Simulation summary

formula & space group & method & CIELAB lightness & colour parameter a* & CIELAB b* (+ yellow, − blue) & C*ab \\
\hline
PdAuO2 & C2/m & r²SCAN & 66 & 1 & 10 & 10 \\
Ta2Nb3Au intermetallic & P4/mmm & r²SCAN & 79 & 2 & 2 & 3 \\
ScPdAu4 intermetallic & C2/m & r²SCAN & 77 & 0.00 & -1 & 1 \\
TaMnRuAl intermetallic & P4mm & r²SCAN & 77 & 1 & 3 & 3 \\
Nb2PdPt intermetallic & Cmmm & r²SCAN & 83 & -1 & 10 & 10 \\
ScPdIn5 intermetallic & P4/mmm & r²SCAN & 85 & -2 & 8 & 8 \\
CsHgCl2 & I4/mmm & r²SCAN+rVV10 & 53 & -9 & 7 & 11 \\
ordered Mg0.5Zn1.5Ag & C2/m & r²SCAN & 90 & 1 & -1 & 1 \\